crystal, case, functional, remark, thermodynamically stable charge state with EF at the valence band maximum of amorphous InGaZn₄O₇ [e]
V_O with added S near the a-Al₂O₃/a-InGaZn₄O₇ interface, "in the amorphous Al₂O₃, 0.1 Å away from interface 1", HISS, one site in one model; shallow levels aren't counted; the defect moves or rebonds away from this site; includes a wider rearrangement of the stack; a more oxidized form may be more stable; a charge that is stable in HSE06 wasn't tried in r2SCAN; its depth differs with its charge, 6